Computed values

Crystal; Symmetry; System; Theory; Density of states N(E) averaged over approximately EF ± 0.2 eV [states/eV per atom]; Strain energy [meV per atom]; Mean biaxial stress (tension positive) [GPa]
Pt3NiGe2Si2; Pm; +3% biaxial strain in the (001) plane; DFT-PBEsol; 0.260; 19.14; 6.730